First-principles data

1. Ge–Ge bond cleavage by water in the Ge cluster model GeH2(GeH3)-GeH3 in the aqueous phase, extra explicit H2O: 4, medium: pure water, mechanism: direct with no adduct: ωB97M-V/SMD//B3LYP-D4 (remark: this method missed its lab check; the change with temperature is unreliable; ωB97M-V's barriers for Ge and SiGe are far above those from measured etch rates) Gibbs energy of activation at 80 °C taken as the largest increase from the reactants or any preceding minimum 181.5 kJ/mol, log10 k (Eyring, per bond, k in s⁻¹, 80 °C, pure water) -14.0, Gibbs energy of activation at 160 °C taken as the largest increase from the reactants or any preceding minimum 195.7 kJ/mol, log10 k (Eyring, per bond, k in s⁻¹, 160 °C, pure water) -10.6